hydroxylated w-ZnO(0001) with 5.6 bridging OH nm⁻², reaction Hf(NMe2)4 → Hf(NMe2)3* + NMe2* (Hf(NMe2)4 = tetrakis(dimethylamido)hafnium) at a full inhibitor layer of (dimethylamino)trimethylsilane (bound by SiMe3(NMe2) + H* → SiC3H9* + C2H7N; 2.8 per nm²), 10 Pa gas pressure, 1.44 nm² cell
functional: transition-state theory on r²SCAN+rVV10
remark: not checked against measurements; an unconfirmed saddle; the polar slab has an unscreened field; with estimated vibrations
Arrhenius activation energy of the reaction from the adsorbed state at 250 °C: 2.27 eV
log10(A / s⁻¹) for the reaction from the adsorbed state at 250 °C: 7.7
common logarithm of the forward reaction rate coefficient (per second, from the adsorbed state) at 250 °C: -14.1
base-10 logarithm of the per-site forward rate in s⁻¹ at 250 °C, assuming no reverse reaction: -24.9

pristine NiAl(110), reaction MoO2Cl2 → MoOCl2* + O* at a full inhibitor layer of aniline (bound by aniline → C6H6N* + ½ H2; 4.3 per nm²), 10 Pa gas pressure, 0.92 nm² cell
functional: transition-state theory on rev-vdW-DF2//r²SCAN+rVV10
remark: not checked against measurements; from a constrained structure, not a true saddle; the inhibitors move aside, over an unknown barrier; the top may be a constrained point on the way into the layer; with estimated vibrations
Arrhenius activation energy of the reaction from the adsorbed state at 400 °C: 1.42 eV
common logarithm of the forward reaction rate coefficient (per second, from the adsorbed state) at 400 °C: 1.5
common logarithm of the rate coefficient for the reverse process (per second) at 400 °C: -1.6
log10 γ (γ = reaction probability per collision) at 400 °C: -13.4

clean W(110), reaction Hf(NMe2)4 → C8H23HfN4* + H* (by C-H scission; Hf(NMe2)4 = tetrakis(dimethylamido)hafnium) at a full inhibitor layer of imidazole (bound by imidazole → C3H3N2* + ½ H2; 6.1 per nm²), less one molecule per cell,, 10 Pa gas pressure, 1.48 nm² cell
functional: transition-state theory on r²SCAN+rVV10
remark: not checked against measurements; a product has no bond to the surface, and might desorb; assumes that the H is carried off; the inhibitors move aside, over an unknown barrier; with estimated vibrations
log10 of the net rate per site in s⁻¹ at 150 °C, ignoring competing reactions: -12.1
log10 of the net rate per site in s⁻¹ at 250 °C, ignoring competing reactions: -11.1
log10 of the net rate per site in s⁻¹ at 350 °C, ignoring competing reactions: -10.4

clean Mo(110), reaction Al(iBu)3 → Al(iBu)2* + iBu* (Al(iBu)3 = triisobutylaluminium) at a full inhibitor layer of (dimethylamino)trimethylsilane (bound by SiMe3(NMe2) → SiC5H14N* + ½ H2; 2.0 per nm²), less one molecule per cell,, 10 Pa gas pressure, 1.54 nm² cell
functional: transition-state theory on rev-vdW-DF2//r²SCAN+rVV10
remark: not checked against measurements; with estimated vibrations
log10 of the net rate per site in s⁻¹ at 150 °C, ignoring competing reactions: 4.2
log10 of the net rate per site in s⁻¹ at 250 °C, ignoring competing reactions: 4.0
log10 of the net rate per site in s⁻¹ at 350 °C, ignoring competing reactions: 3.3

amorphous HfO2 with no terminating surface groups, reaction [C6H6N]* + MoO2Cl2 → Cl* + [C6H6N]MoO2Cl at a full inhibitor layer of aniline (bound by aniline → C6H6N* + H*; 1.7 per nm²), 10 Pa gas pressure, 1.19 nm² cell
functional: transition-state theory on r²SCAN+rVV10
remark: not checked against measurements; one patch of a glass that a learned potential made; with estimated vibrations
kB T² d ln k_des/dT for the gaseous product at 400 °C: 0.70 eV
log10 of the product desorption prefactor in s⁻¹ (400 °C): 18.0
log10[k_des(product) (s⁻¹)] at 400 °C: 12.8

hydroxylated SiO2(101) in the α-cristobalite phase with 4.9 single (Q³) silanol sites per nm², reaction O-H* + Hf(MeCp)2Me(OMe) → O-Hf(MeCp)2(OMe)* + CH4 (Hf(MeCp)2Me(OMe) = methoxo(methyl)bis(methylcyclopentadienyl)hafnium), 10 Pa gas pressure, 1.63 nm² cell
functional: transition-state theory on HSE06-D3(BJ)//r²SCAN+rVV10
remark: r2SCAN+rVV10 missed its lab check on sticking probabilities; an upper limit; with estimated vibrations
common logarithm of the forward reaction rate coefficient (per second, from the adsorbed state) at 250 °C: 2.2

pristine TiN(100), reaction NiCp2 → Ni(C5H5)* + C5H5* (NiCp2 = bis(cyclopentadienyl)nickel) at a full inhibitor layer of aniline (bound by aniline → C6H6N* + ½ H2; 4.5 per nm²), lateral cell area: 1.78 nm²
functional: rev-vdW-DF2//r²SCAN+rVV10
remark: not checked against measurements; from a constrained structure, not a true saddle
transition-state energy relative to the separated reactants: 7.46 eV
ETS(inhibited) − ETS(uninhibited), each at its best site: 8.97 eV

La2O3(0001) (hexagonal, hydroxylated, 10.0 OH/nm²), reaction [C4H9S]* + Ru(tmm)(CO)3 → [C4H9S]Ru(tmm)(CO)2* + CO (Ru(tmm)(CO)3 = tricarbonyl(trimethylenemethane)ruthenium) at a full inhibitor layer of butanethiol (bound by BuSH + OH* → C4H9S* + H2O; 5.8 per nm²), less one molecule per cell,, lateral cell area: 1.20 nm²
functional: rev-vdW-DF2//r²SCAN+rVV10
remark: not checked against measurements; a higher saddle may lie on the way; a spectator ligand has slipped on or left its metal; an unconfirmed saddle; other bonds change too; the slab has a lower form; the surface has many forms, and lower ones may exist
transition-state energy relative to the separated reactants: 2.92 eV
surface reaction barrier starting from the adsorbed state: 3.50 eV

Si(100)-(2×1):Cl with one Cl per dimer atom, reaction MoCl5 → MoCl4(Cl)* + Cl* (in which the surface's Si-Cl bond parts, with what it took from the surface in brackets), 10 Pa gas pressure, 1.18 nm² cell
functional: transition-state theory on r²SCAN+rVV10
remark: this method missed its lab check on sticking probabilities
Arrhenius activation energy of the reaction from the adsorbed state at 250 °C: 0.80 eV
log10(A / s⁻¹) for the reaction from the adsorbed state at 250 °C: 11.1
common logarithm of the forward reaction rate coefficient (per second, from the adsorbed state) at 250 °C: 3.4
common logarithm of the rate coefficient for the reverse process (per second) at 250 °C: 4.0
base-10 logarithm of the per-site forward rate in s⁻¹ at 250 °C, assuming no reverse reaction: -6.2

bare cubic-phase TaN(100) with a distortion, MoCl5 adsorbed on a full inhibitor layer of butylphosphonic acid (bound by BuPO3H2 → PC4H10O3* + ½ H2; 5.2 per nm²), less one molecule per cell,, lateral cell area: 1.54 nm²
functional: rev-vdW-DF2//r²SCAN+rVV10
remark: not checked against measurements; its electronic state is in doubt; the adsorbed precursor is ionized, so this holds only at about one per cell; the ideal slab's distortion is peculiar to this cell; the reference layer relaxed to a lower form
molecular adsorption energy, E(surface + molecule) − E(surface) − E(molecule): -1.92 eV

amorphous Al2O3 surface bearing 7.2 OH groups per nm², reaction O-H* + MoO2Cl2 → O-MoO2Cl* + HCl at a full inhibitor layer of (dimethylamino)dimethyl(3,3,3-trifluoropropyl)silane (bound by SiMe2(C2H4CF3)(NMe2) + H* → SiC5H10F3* + C2H7N; 1.8 per nm²), less one molecule per cell,, lateral cell area: 1.11 nm²
functional: rev-vdW-DF2//r²SCAN+rVV10
remark: not checked against measurements; one patch of a glass that a learned potential made; the slab has a lower form
transition-state energy relative to the separated reactants: -0.53 eV
surface reaction barrier starting from the adsorbed state: 0.80 eV
adsorbed-product state energy with respect to the isolated reactants: -0.77 eV
overall energy change of reaction from isolated reactants to isolated products: -0.67 eV

AlN(0001), with NH2 on three in four of the top Al atoms and NH3 on the rest, carrying the product of N-H* + MoO2Br2 → N-MoO2Br* + HBr, H2 adsorbed, 1.00 nm² cell
functional: HSE06-D3(BJ)//r²SCAN+rVV10
remark: not checked against measurements; the polar slab has an unscreened field; the precursor's own reaction is doubtful
molecular adsorption energy, E(surface + molecule) − E(surface) − E(molecule): -0.10 eV

a-MoO3 with 4.1 OH/nm² (Mo native oxide model), reaction C4H12NSi* + H2 → C4H13NSi + H* at a full inhibitor layer of bis(dimethylamino)dimethylsilane (bound by SiMe2(NMe2)2 + H* → SiC4H12N* + C2H7N; 2.0 per nm²), lateral cell area: 1.46 nm²
functional: rev-vdW-DF2//r²SCAN+rVV10
remark: r2SCAN+rVV10 missed its lab check on layers' densities and losses; from a constrained structure, not a true saddle; one patch of a glass that a learned potential made
surface reaction barrier starting from the adsorbed state: 1.68 eV
transition-state energy relative to the separated reactants: 1.55 eV

clean Pt(111), reaction C4H9S* + H2 → BuSH + H* at a full inhibitor layer of butanethiol (bound by BuSH → C4H9S* + ½ H2; 5.4 per nm²), lateral cell area: 1.67 nm²
functional: rev-vdW-DF2//r²SCAN+rVV10
remark: r2SCAN+rVV10 missed its lab check on layers' densities and losses; the reference surface relaxed to a lower form
adsorbed-product state energy with respect to the isolated reactants: 0.56 eV
overall energy change of reaction from isolated reactants to isolated products: 1.03 eV
reaction energy for desorption of the gaseous product: 0.47 eV

amorphous Si3N4 with surface densities of 4.3 NH2 and 4.3 NH per nm², bis(ethylcyclopentadienyl)ruthenium adsorbed on a full inhibitor layer of octylphosphonic acid (bound by OctPO3H2 + NH2* → PC8H18O3* + NH3; 4.3 per nm²), 10 Pa gas pressure, 1.16 nm² cell
functional: transition-state theory on HSE06-D3(BJ)//r²SCAN+rVV10
remark: not checked against measurements; one patch of a glass that a learned potential made; the slab has a lower form; with estimated vibrations
log10 of the equilibrium fractional coverage by the intact molecule at 250 °C, ignoring reactions: -9.4

clean Ru(0001), HfCl4 adsorbed on a full inhibitor layer of p-toluidine (bound by toluidine → C7H8N* + ½ H2; 1.9 per nm²), less one molecule per cell,, 10 Pa gas pressure, 1.57 nm² cell
functional: transition-state theory on rev-vdW-DF2//r²SCAN+rVV10
remark: not checked against measurements; with estimated vibrations
log10 of the equilibrium fractional coverage by the intact molecule at 250 °C, ignoring reactions: 0.0

disordered RuO2 layer on Ru(0001), with 3.8 OH per nm² (a model of ruthenium's native oxide), bis(ethylcyclopentadienyl)ruthenium adsorbed on a full inhibitor layer of acetic acid (bound by AcOH + OH* → C2H3O2* + H2O; 3.8 per nm²), 1.57 nm² cell, gas at 10 Pa
functional: transition-state theory on rev-vdW-DF2//r²SCAN+rVV10
remark: not checked against measurements; its electronic state is in doubt; one patch of a glass that a learned potential made; with estimated vibrations
log10 of the equilibrium fractional coverage by the intact molecule at 250 °C, ignoring reactions: -6.3

clean Co(0001), MoCl5 adsorbed on a full inhibitor layer of trimethoxy(propyl)silane (bound by Si(nPr)(OMe)3 → SiC6H15O3* + ½ H2; 1.4 per nm²), less one molecule per cell,, lateral cell area: 1.47 nm²
functional: r²SCAN+rVV10
closest approach of the molecule's Cl to any surface Co atom: 2.36 angstrom
closest approach of the molecule's Mo to any surface Co atom: 2.57 angstrom
z(Mo, precursor) − z(top heavy atom, undisturbed layer): -1.8 angstrom
net Bader charge of the adsorbed molecule: -1.59 e

Ge(100)-(2×1):H with one H per dimer atom, reaction MoO2Cl2 → MoO2Cl* + Cl*, 10 Pa gas pressure, 1.28 nm² cell
functional: transition-state theory on r²SCAN+rVV10
remark: this method missed its lab check on sticking probabilities; a lower path may exist; the product can fall back, so it assumes a further step that takes 1 s; with estimated vibrations
log10 of the net rate per site in s⁻¹ at 150 °C, ignoring competing reactions: -16.3
log10 of the net rate per site in s⁻¹ at 250 °C, ignoring competing reactions: -14.7
log10 of the net rate per site in s⁻¹ at 350 °C, ignoring competing reactions: -14.5
log10 of the net rate per site in s⁻¹ at 450 °C, ignoring competing reactions: -14.3

hydroxylated rutile SnO2(110) carrying 4.7 terminal OH per nm² and 4.7 bridging OH per nm², reaction O-H* + RuCp2 → O-Ru(C5H5)* + CpH (RuCp2 = bis(cyclopentadienyl)ruthenium), lateral cell area: 1.29 nm²
functional: optB88-vdW//r²SCAN+rVV10
remark: not checked against measurements; other bonds change too; sensitive to the slab's thickness
adsorbed-product state energy with respect to the isolated reactants: 0.30 eV
overall energy change of reaction from isolated reactants to isolated products: 1.60 eV
reaction energy for desorption of the gaseous product: 1.30 eV

bare Cu(111), reaction Ru(dmpd)2 → Ru(dmpd)* + dmpd* (Ru(dmpd)2 = bis(2,4-dimethylpentadienyl)ruthenium) at a full inhibitor layer of aniline (bound by aniline → C6H6N* + ½ H2; 5.4 per nm²), 1.48 nm² cell, gas at 10 Pa
functional: transition-state theory on optB88-vdW//r²SCAN+rVV10
remark: not checked against measurements; a surface atom is drawn up, over an unknown barrier; from a constrained structure, not a true saddle; the final products' energy is unknown; with estimated vibrations
log10 of the net rate per site in s⁻¹ at 150 °C, ignoring competing reactions: -29.2
log10 of the net rate per site in s⁻¹ at 250 °C, ignoring competing reactions: -23.8
log10 of the net rate per site in s⁻¹ at 350 °C, ignoring competing reactions: -20.0

hydroxylated monoclinic ZrO2(-111), with 4.5 bridging OH per nm², carrying the product of O-H* + MoOF4 → O-MoOF3* + HF, reaction MoOF3* + H2 → MoHF3(OH)*, 1.33 nm² cell, gas at 10 Pa
functional: transition-state theory on HSE06-D3(BJ)//r²SCAN+rVV10
remark: not checked against measurements; includes a rearrangement of the surface; the product can fall back, so it assumes a further step that takes 1 s; with estimated vibrations
log10 of the net rate per site in s⁻¹ at 150 °C, ignoring competing reactions: -13.8
log10 of the net rate per site in s⁻¹ at 250 °C, ignoring competing reactions: -12.7
log10 of the net rate per site in s⁻¹ at 350 °C, ignoring competing reactions: -12.5
log10 of the net rate per site in s⁻¹ at 450 °C, ignoring competing reactions: -12.4